Calculated properties

- tetragonal Cu$_2$Be$_4$SiO$_8$ (P4$_2$/mcm): r²SCAN+U, with HSE06's ε∞ static ε$_r$ 6.8
- monoclinic MgAl$_2$TiN$_4$ (Pc): r²SCAN average volume per atom 11.3 Å^3/atom